Simulation summary

## Ti3Pt2Ga in P4/mmm
r2SCAN+SOC results
volume: 15 Å³/atom